First-principles data

an adlayer of CH on Al-terminated D023-ZrAl3(110), 1.47 nm² cell
functional: rev-vdW-DF2
Φ(θ = 0.7 nm⁻²): 4.21 eV
mean Bader charge per adsorbate at 0.7 per nm²: -1.95 e
Φ(θ = 4.1 nm⁻²): 4.19 eV
Φ(θ = 6.1 nm⁻²): 4.05 eV
Φ(θ = 8.2 nm⁻²): 3.96 eV